Within DFT (PBEsol), PbHgTe2 [R-3m] is found to have an energy of formation of -0.2 eV/atom.

Within DFT (PBE), VNbO4 [No. 65] (at 8 gigapascals) is found to have a density of states within about 0.2 eV of the Fermi level of 0.546 states/eV per atom, a spin polarisation near the Fermi level of 81.97 % and a largest spin moment on one atom of 1.431 μB.